DFT results

At the r2SCAN+rVV10 level, the cubic LiCu(111) surface (Pm$\bar{3}$m) shows an E$_{surf}$ of 0.92 J m-2.
At the r2SCAN level, the (105) surface of Pt5Si2 (I4/mcm) shows an E$_{surf}$ of 1.74 J m-2.
According to r2SCAN, the (100) surface of AcThB2C2 (C2/m) has an E$_{surf}$ of 1.36 J m-2.
At the r2SCAN level, the (100) surface of BaRuGe3 (I4mm) shows an E$_{surf}$ of 0.83 J m-2.
According to r2SCAN, the monoclinic lithium metahafnate(11$\bar{1}$) surface (C2/c) has an E$_{surf}$ of 1.22 J m-2.
At the PBE level, the hexagonal BaAu$_{2}$(0001) surface (P6/mmm) (another cut of the same face) shows an E$_{surf}$ of 0.71 J m-2.
According to r2SCAN, the orthorhombic vanadium monoarsenide(011) surface (Cmcm) has an E$_{surf}$ of 1.48 J m-2.
At the r2SCAN+rVV10 level, the cubic polonium(211) surface (Pm$\bar{3}$m) shows an E$_{surf}$ of 0.38 J m-2.
According to PBE, the tetragonal ThGa$_{2}$(001) surface (P4/nmm) has an E$_{surf}$ of 1.33 J m-2.
At the r2SCAN+rVV10 level, the cubic BaSrAuGa(331) surface (F$\bar{4}$3m) shows an E$_{surf}$ of 0.61 J m-2.
At the PBE level, the (210) surface of CsCl-type MgRh (Pm-3m) shows an E$_{surf}$ of 1.68 J m-2.
At the r2SCAN level, the orthorhombic ZrGa$_{2}$(110) surface (Cmmm) shows an E$_{surf}$ of 1.58 J m-2.
At the r2SCAN level, the cubic LiCaPtSb(100) surface (F$\bar{4}$3m) shows an E$_{surf}$ of 0.60 J m-2.
According to r2SCAN, the rhombohedral WCrB$_{6}$(10$\bar{1}$1) surface (R3m) has an E$_{surf}$ of 2.77 J m-2.
According to r2SCAN, the tetragonal HfPdAg(112) surface (I4mm) has an E$_{surf}$ of 1.80 J m-2.
At the r2SCAN+rVV10 level, the chalcopyrite magnesium silicon diphosphide(110) surface shows an E$_{surf}$ of 1.02 J m-2.
At the PBE level, the WC-type molybdenum monophosphide(0001) surface shows an E$_{surf}$ of 2.38 J m-2.
According to r2SCAN, the cubic Re$_{3}$As$_{7}$(211) surface (Im$\bar{3}$m) has an E$_{surf}$ of 0.82 J m-2.
According to r2SCAN+rVV10, the orthorhombic BaPtBe(100) surface (Cmce) has an E$_{surf}$ of 0.54 J m-2.
At the r2SCAN+rVV10 level, the rhombohedral Zr$_{9}$Pb$_{2}$C$_{8}$(0001) surface (R$\bar{3}$m) shows an E$_{surf}$ of 0.39 J m-2.
At the r2SCAN level, the orthorhombic La$_{4}$NiN(001) surface (Cmcm) (without spin polarization) shows an E$_{surf}$ of 0.79 J m-2.
According to PBE, the cubic yttrium hexaboride(111) surface (Pm$\bar{3}$m) has an E$_{surf}$ of 1.35 J m-2.
At the r2SCAN level, the orthorhombic LuIrSi(101) surface (Pnma) shows an E$_{surf}$ of 1.61 J m-2.
According to PBE, the (10-12) surface of ScTaN2 (P63/mmc) has an E$_{surf}$ of 2.26 J m-2.
According to r2SCAN+rVV10, the alpha-strontium monouranate(01$\bar{1}$2) surface has an E$_{surf}$ of 0.85 J m-2.
According to r2SCAN, the orthorhombic W$_{3}$B(111) surface (Cmcm) has an E$_{surf}$ of 3.13 J m-2.
At the r2SCAN level, the hexagonal HfZr$_{2}$(10$\bar{1}$2) surface (P$\bar{6}$m2) shows an E$_{surf}$ of 1.97 J m-2.
According to r2SCAN, the triclinic MgMoO$_{3}$(110) surface (P$\bar{1}$) has an E$_{surf}$ of 1.40 J m-2.
At the r2SCAN+rVV10 level, the (001) surface of Sc2Rh3Bi (P4/mmm) (another cut) shows an E$_{surf}$ of 1.04 J m-2.
At the r2SCAN level, the (111) surface of LaNiSi2 (Cmcm) (no spin) shows an E$_{surf}$ of 1.37 J m-2.
At the r2SCAN level, the (101) surface of ThCr2Si2-type BaPd2As2 (I4/mmm) shows an E$_{surf}$ of 0.62 J m-2.
According to r2SCAN+rVV10, the cubic antiperovskite Sr$_{3}$AsN(100) surface (remark: may be polar) has an E$_{surf}$ of 0.91 J m-2.